Calculated properties

## tetragonal MgCdSn<sub>2</sub>P<sub>4</sub> in I-4
DFT-r2SCAN results
ion-clamped dielectric constant (r²SCAN): 9.04

## sulvanite-type Cu<sub>3</sub>TaS<sub>4</sub>
DFT-r2SCAN results
ion-clamped dielectric constant (r²SCAN): 5.81

## Mg7Zn5O12 in P4/mmm
DFT-r2SCAN results
ion-clamped dielectric constant (r²SCAN): 3.70

## HgInGaSnP4 in I-4
DFT-r2SCAN results
ion-clamped dielectric constant (r²SCAN): 11.50

## OsSi2P4 in P21
DFT-r2SCAN results
ion-clamped dielectric constant (r²SCAN): 14.73

## trigonal ThHf<sub>2</sub>S<sub>6</sub> in P-31m
DFT-r2SCAN results
ion-clamped dielectric constant (r²SCAN): 6.39

## Tl2CuVSe4 in P2/c
DFT-r2SCAN results
ion-clamped dielectric constant (r²SCAN): 9.12

## monoclinic Cu<sub>2</sub>Cd<sub>2</sub>Zn<sub>5</sub>GeS<sub>10</sub> in C2
DFT-r2SCAN results
ion-clamped dielectric constant (r²SCAN): 6.45

## chalcopyrite BeSiAs2 in I-42d
DFT-r2SCAN results
ion-clamped dielectric constant (r²SCAN): 9.62

## hexagonal LiSr<sub>2</sub>SiB<sub>3</sub>O<sub>9</sub> in P6<sub>3</sub>/m
DFT-r2SCAN results
ion-clamped dielectric constant (r²SCAN): 3.11

## cubic pyrochlore Bi<sub>2</sub>Ti<sub>2</sub>O<sub>7</sub>
DFT-r2SCAN results
ion-clamped dielectric constant (r²SCAN): 7.43

## monoclinic InSbS<sub>4</sub> in P2/m
DFT-r2SCAN results
ion-clamped dielectric constant (r²SCAN): 7.68